According to LDA, the (100) facet of ordered ZrIn$_{0.5}$Al$_{0.5}$ (I$\bar{4}$m2, No. 119) (8.3 Å film) has a work function Φ of 4.06 eV.
At the HISS level, the (110) facet of AgAu$_{3}$Sn (C2/c, No. 15) (9.1 Å film) shows a work function Φ of 4.73 eV.